Simulation summary

Ag4 Al2 Y1(101) [I4/mmm] / DFT (r2SCAN) / surface energy 1.20 J/m2